monoclinic HfO2 (P2_1/c, No. 14), defect pair of an O vacancy and La incorporated on the Hf sublattice, charge -2, spin 1/2, on the O site with 3 Hf at a mean 2.08 Å, about C1 symmetry, nucleus: La with 7 O at 2.25 to 3.15 Å, part of the defect, 3.49 Å from the atom with the most spin | r²SCAN on HSE06 geometries (remark: hardly checked against measurements for such a metal; the isotropic part lacks core polarization) | A_iso(¹³⁹La) -33.1 MHz | anisotropic ¹³⁹La hyperfine coupling constant b (A∥ = a + 2b) 6.15 MHz
hexagonal La2O3 (P-3m1), interstitial H next to interstitial O, charge 0, spin 1/2, about Cs symmetry, nucleus: La with 7 O at 2.29 to 2.96 Å and 1 H at 2.81 Å, 4.1 Å from the atom with the most spin | DD-PBE0 on HSE06 geometries (remark: this charge is never the stable one; the isotropic part lacks core polarization) | A_iso(¹³⁹La) 66.4 MHz | anisotropic ¹³⁹La hyperfine coupling constant b (A∥ = a + 2b) 23.8 MHz